{"formula": "bare monoclinic ZrO2(-111)", "case": "Zr atom (bonded to 4 N, and to 2 O of the surface) of intact adsorbed Zr(NEtMe)4, coverage 0.75 per nm²", "xc": "PBEsol ΔSCF on r2SCAN+rVV10 geometries", "remark": "its lab check passed, but had no case like this; less sure for a transition metal in a compound", "zirconium 3d5/2 core-electron binding energy shift (ΔCEBE) from the same level in the substrate [eV]": -1.05}